Calculated properties

| compound | space group | functional | remark | result |
|---|---|---|---|---|
| Zr3Ti3CoSe2 | P-62m | MACE-MPA-0 (machine-learned potential) | - | Hill shear modulus 59.16 GPa; polycrystalline Young's modulus (Hill) 156.2 GPa; C11 193.5 GPa; C12 99.71 GPa; C13 122.5 GPa; C33 248.4 GPa |
| Mg4Ag3 | R-3 | HSE | doubtful | DOS near EF (about ±0.4 eV) 0.279 states/eV per atom |